DFT results

The Mo_V defect (site 2 of 2) in Pt₃Ir₃V₂ [P-6m2] (site fraction 1/6) was studied in vdW-DF-C09, where its D(E) averaged from about 0.4 eV below to about 0.4 eV above EF equals 0.906 states/eV per atom.